At the rVV10 level, Re2NiO8 (space group No. 164) shows a net spin moment of 0.18 Bohr magnetons per atom. At the mBEEF level, CuAu-I-type MnIr (shear strain of +3.6% between the [110] and [001] directions) shows a net spin moment of 0.00 Bohr magnetons per atom. At the DFT (r2SCAN) level, Hf2Zr2VMoNi2 (space group I4mm) shows a net spin moment of 0.34 Bohr magnetons per atom. According to DFT (r2SCAN), BiFePbSrO6 (space group No. 216) (cell parameters taken from SrPbFeNbO6) has a net spin moment of 0.50 Bohr magnetons per atom. At the SOGGA11-X level, HgMnCl2 (space group No. 12) (+2.4% biaxial strain in (010), no Poisson relaxation) shows a net spin moment of 0.00 Bohr magnetons per atom. At the r²SCAN+SOC level, AlMoFe (space group No. 164) (remark: not the ground state) shows a net spin moment of 0.65 Bohr magnetons per atom. At the WC level, Fe4Al3Ge (space group P4/mmm) shows a net spin moment of 0.20 Bohr magnetons per atom. At the DFT-PBEsol level, MnGe4 (space group No. 229) shows a net spin moment of 0.54 Bohr magnetons per atom. According to PBEsol+SOC, AuFeBa2N (space group No. 123) has a net spin moment of 0.22 Bohr magnetons per atom. At the DFT (r2SCAN) level, cubic Mn3Ga (space group Fm-3m) shows a net spin moment of 0.95 Bohr magnetons per atom. When Mn3Ga (cubic D0_3, Fm-3m) is measured, the saturation moment per atom is 0.133 μB (film, 300 K, on V-buffered MgO, possible atomic disorder). According to DFT (LDA), Hf2NbTiCr2N6 (space group No. 5) has a net spin moment of 0.32 Bohr magnetons per atom. At the BLYP level, ilmenite-type MnGeO3 (space group R-3) shows a net spin moment of 0.00 Bohr magnetons per atom. According to LDA+U, CaVZnF6 (space group P312) has a net spin moment of 0.33 Bohr magnetons per atom. According to hybrid DFT (HSE06), Fe4W (space group No. 69) has a net spin moment of 2.09 Bohr magnetons per atom. According to DFT (LDA), rhombohedral FeLaO3 has a net spin moment of 0.64 Bohr magnetons per atom. As measured, FeLaO3 (orthorhombic perovskite, Pnma) has a saturation moment per atom of 0.0088 μB (single crystal, in a saturating field, weak ferromagnetic moment of canted antiferromagnet, bulk). According to hybrid DFT (HSE06), NiGeO3 (space group R-3) has a net spin moment of 0.40 Bohr magnetons per atom. According to hybrid DFT (HSE06), WCo2 (space group Fd-3m) has a net spin moment of 1.47 Bohr magnetons per atom. At the rev-vdW-DF2 level, ordered Fe2Sb0.5As0.5 (space group No. 74) shows a net spin moment of 1.32 Bohr magnetons per atom. At the DFT (r2SCAN) level, TaIrCoNi (space group I-4m2) shows a net spin moment of 0.43 Bohr magnetons per atom. At the r²SCAN+SOC level, MoNaCl6 (space group No. 148) shows a net spin moment of 0.12 Bohr magnetons per atom. According to hybrid DFT (HSE06), Ag2TiInO4 (space group C2/m) (on the lattice of Ag2CrInO4) has a net spin moment of 0.00 Bohr magnetons per atom. According to DFT-PBEsol, Al3AgMn2 (space group No. 123) has a net spin moment of 0.69 Bohr magnetons per atom. At the PBEsol+SOC level, FeMn2Ti3 (space group No. 123) ((001) plane strained biaxially by -3%) shows a net spin moment of 0.01 Bohr magnetons per atom. According to TM, Bi2Y2GdLa (space group No. 12) has a net spin moment of 1.31 Bohr magnetons per atom.